With hybrid DFT (HSE06), we obtain for Li2O (Pnma) (+1.5% uniaxial strain along [001], other dimensions held) (remark: doubtful) a reciprocal of the direction-averaged inverse hole effective mass of 1.450 m₀. With DFT (r2SCAN), we obtain for Ag2ReF6 (#164) a reciprocal of the direction-averaged inverse hole effective mass of 5.574 m₀ and a highest spin moment of any atom of 2.562 μB. Calculations on YbIn2O4 (#12) with DFT (r2SCAN) (remark: 4f levels left out) yield a reciprocal of the direction-averaged inverse hole effective mass of 1.675 m₀. With DFT (PBEsol), we obtain for YCuP2Se6 (#163) a reciprocal of the direction-averaged inverse hole effective mass of 1.419 m₀. Calculations on C14H12F12I2N2 (P-1) (at 6 GPa) with SCAN+rVV10 (remark: doubtful) yield a reciprocal of the direction-averaged inverse hole effective mass of 2.997 m₀. Calculations on Rb2TeBr2Cl2I2 (C2/m) (-3% uniaxial strain along [010]) with DFT (PBEsol) yield a reciprocal of the direction-averaged inverse hole effective mass of 1.087 m₀, an energy difference ΔE with respect to the unstrained lattice of 1.125 meV atom⁻¹ and an axial stress under uniaxial loading (tensile positive) of -0.295 GPa. Calculations on C6H18SSi2 (#15) (8 GPa) with HSE06+D3 (remark: doubtful) yield a reciprocal of the direction-averaged inverse hole effective mass of 2.582 m₀. With vdW-DF, we obtain for KCdGeO3F (#187) (remark: doubtful) a reciprocal of the direction-averaged inverse hole effective mass of 3.175 m₀. Calculations on RbKCl2F12 (R-3) (+1% biaxial strain in the (11-20) plane) with DFT (r2SCAN) (remark: doubtful) yield a reciprocal of the direction-averaged inverse hole effective mass of 6.049 m₀. Calculations on C5H5Cl3Ti (#11) (2 GPa) with rVV10 (remark: doubtful) yield a reciprocal of the direction-averaged inverse hole effective mass of 3.880 m₀. Calculations on Ca2CdPSb (Cmc21) (-0.5% uniaxial strain along [100]) with DFT (PBEsol) yield a reciprocal of the direction-averaged inverse hole effective mass of 0.417 m₀, an energy difference ΔE with respect to the unstrained lattice of 0.194 meV atom⁻¹ and an axial stress under uniaxial loading (tensile positive) of -0.422 GPa. Calculations on C3I3N3 (R-3c) (at 3 GPa) with r²SCAN+D3(BJ) (remark: doubtful) yield a reciprocal of the direction-averaged inverse hole effective mass of 1.960 m₀.